formula  space group  functional  result  experiment
tetragonal RbScO<sub>2</sub>  I-42d  r2SCAN+rVV10  density 3.61 g/cm³; cohesive energy 5.63 eV/atom  -
Mo6OsSi  Pm-3  r²SCAN  density 10.97 g/cm³; energy above competing phases 43 meV/atom; cohesive energy 5.95 eV/atom; states at Fermi level 0.88 per eV per atom  -
rhombohedral CrMoN<sub>2</sub>  R3m  r²SCAN  density 7.65 g/cm³; energy above competing phases 77 meV/atom; cohesive energy 5.30 eV/atom; states at Fermi level 0.24 per eV per atom  -
orthorhombic CaPbO<sub>3</sub> (calcium metaplumbate)  Pnma  r2SCAN+rVV10  density 7.24 g/cm³; energy above competing phases 9 meV/atom; cohesive energy 4.78 eV/atom  -
SiNI  Pca21  r²SCAN  density 4.32 g/cm³; energy above competing phases 97 meV/atom; cohesive energy 4.40 eV/atom  -
CoAl2Si  C2/m  r²SCAN  density 4.27 g/cm³; energy above competing phases 76 meV/atom; cohesive energy 4.42 eV/atom; states at Fermi level 0.29 per eV per atom  -
trigonal Mg<sub>7</sub>B  P-3m1  r²SCAN  density 1.88 g/cm³; energy above competing phases 7 meV/atom; cohesive energy 2.30 eV/atom; states at Fermi level 0.31 per eV per atom  -
cubic Mg<sub>2</sub>RhPt  Fm-3m  r²SCAN  density 9.61 g/cm³; cohesive energy 4.37 eV/atom; states at Fermi level 0.334 per eV per atom  -
Ba2Cu5O10  P2/m  r²SCAN  density 4.70 g/cm³; energy above competing phases 90 meV/atom; cohesive energy 4.25 eV/atom; states at Fermi level 0.27 per eV per atom  -
triclinic SiSe (silicon monoselenide)  P1  r2SCAN+rVV10  density 3.73 g/cm³; energy above competing phases 146 meV/atom; cohesive energy 3.99 eV/atom  -
Fe2Be13B  R-3m  r²SCAN  density 3.14 g/cm³; cohesive energy 4.13 eV/atom; states at Fermi level 0.099 per eV per atom  -
monoclinic Zr<sub>2</sub>O<sub>3</sub>(CO<sub>3</sub>)  P2<sub>1</sub>/c  r2SCAN+rVV10  density 4.57 g/cm³; energy above competing phases 141 meV/atom; cohesive energy 6.94 eV/atom  -
hexagonal Sc<sub>3</sub>AlC<sub>2</sub>OF<sub>2</sub>  P6<sub>3</sub>mc  r²SCAN  density 3.69 g/cm³; energy above competing phases 39 meV/atom; cohesive energy 6.26 eV/atom  -
Sn2RuSe6  R-3  r2SCAN+rVV10  density 5.95 g/cm³; energy above competing phases 217 meV/atom; cohesive energy 3.58 eV/atom  -
tetragonal KClO<sub>3</sub> (Berthollet's salt)  P-4m2  r²SCAN  density 2.28 g/cm³; energy above competing phases 113 meV/atom; cohesive energy 2.93 eV/atom  KClO3 (monoclinic, P21/m): density 2.32 g/cm³
Ca2Zr4MnZnAs7  R3m  r²SCAN  density 5.65 g/cm³; energy above competing phases 40 meV/atom; cohesive energy 4.60 eV/atom; states at Fermi level 0.35 per eV per atom  -
triclinic Sr<sub>3</sub>O<sub>2</sub>(SO<sub>4</sub>)  P-1  r²SCAN  density 4.09 g/cm³; energy above competing phases 42 meV/atom; cohesive energy 5.14 eV/atom  -
tetragonal BaFe2As2  I4/mmm  PBEsol  density 6.98 g/cm³; energy above competing phases -53 meV/atom; states at Fermi level 0.32 per eV per atom  -
HfTe2  R-3m  rev-vdW-DF2  density 7.85 g/cm³; states at Fermi level 0.318 per eV per atom  -
triclinic CuAuCrO<sub>5</sub>  P-1  r2SCAN+U  density 5.11 g/cm³; energy above competing phases 84 meV/atom  -
triclinic Lu<sub>3</sub>CuO<sub>6</sub>  P-1  r2SCAN+U  density 9.32 g/cm³; energy above competing phases 34 meV/atom  -
Mn3CoSb5  Cmc21  r2SCAN+rVV10  density 7.38 g/cm³; energy above competing phases 84 meV/atom; cohesive energy 3.39 eV/atom; states at Fermi level 0.40 per eV per atom  -
orthorhombic MgSiO<sub>3</sub> (magnesium metasilicate)  Pbcn  r²SCAN  density 3.10 g/cm³; energy above competing phases 6 meV/atom; cohesive energy 6.04 eV/atom  density 3.101 g/cm³ (protoenstatite, 298 K, X-ray diffraction)
monoclinic AgTiO<sub>2</sub>  C2/m  r2SCAN+U  density 5.99 g/cm³; energy above competing phases 69 meV/atom; states at Fermi level 0.12 per eV per atom  -
TlFeO(CO3)  P63  r2SCAN+U  density 5.63 g/cm³; energy above competing phases 25 meV/atom  -
tetragonal ordered MnHg<sub>0.5</sub>Cd<sub>0.5</sub>  P4/mmm  r²SCAN  density 9.68 g/cm³; cohesive energy 1.96 eV/atom; states at Fermi level 0.296 per eV per atom  -
NbAs  P-6m2  r2SCAN+rVV10  density 7.98 g/cm³; cohesive energy 5.73 eV/atom; states at Fermi level 0.174 per eV per atom  NbAs (tetragonal, I41md): density 7.93 g/cm³
forsterite (dimagnesium silicate)  -  r²SCAN  density 3.23 g/cm³; energy above competing phases -28 meV/atom; cohesive energy 5.86 eV/atom  density 3.21 g/cm³ (orthorhombic, 298 K)
triclinic Li<sub>9</sub>Al<sub>13</sub>Cr<sub>6</sub>O<sub>30</sub>  P-1  r2SCAN+U  density 3.88 g/cm³; energy above competing phases 109 meV/atom; states at Fermi level 0.07 per eV per atom  -
BaSrHfFePN2H  #59  r²SCAN  density 6.21 g/cm³; cohesive energy 4.83 eV/atom  -
Y3Rh2Ge  Pnma  r²SCAN  density 6.65 g/cm³; energy above competing phases 127 meV/atom; cohesive energy 5.33 eV/atom; states at Fermi level 0.64 per eV per atom  -
triclinic Ba<sub>3</sub>Pb<sub>2</sub>Sn<sub>2</sub>Ge<sub>2</sub>  P-1  r2SCAN+rVV10  density 6.67 g/cm³; energy above competing phases 38 meV/atom; cohesive energy 3.74 eV/atom; states at Fermi level 0.02 per eV per atom  -